Calculated properties

thermal ALD of Ir on Ir(211) from Ir(EtCp)(cod), then O2, doses: 10 Pa for 2 s then 100 Pa for 10 s, with 5 s purges, cod: 1,5-cyclooctadiene by a mean-field microkinetic model on optB88-vdW//rev-vdW-DF2 (worse than guessing on published processes) (remark: this model missed its lab check; every site acts as a step edge in the model; the precursor already loosens a ligand as it lands; the model has no sink for the precursor's carbon, so any that stays limits growth; crowding rests on a rough rule; etching; that may be false, as this functional puts deposition too far uphill; the outcome rests on a by-product's vapour pressure, which is very unsure; etching may be this functional's error) => net growth per cycle (GPC) of Ir at 400 °C -0.91 atoms/nm²